Crystal & Symmetry & Theory & Electron effective mass m* [m_e] \\
\hline
TiBrCl & Pmn2$_1$ & r2SCAN+U+rVV10 & 6.10 \\
C$_{21}$H$_{21}$NO & P1 & r2SCAN+rVV10 & 6.20 \\